At the r²SCAN+rVV10 with HSE06 band edges level, ZnSe(110) [F-43m] on top of BaTiO3(010) [Amm2] shows a valence band discontinuity ΔE_v (positive if higher in ZnSe) of 2.65 eV and a conduction band discontinuity ΔE_c (positive if higher in ZnSe) of 1.48 eV.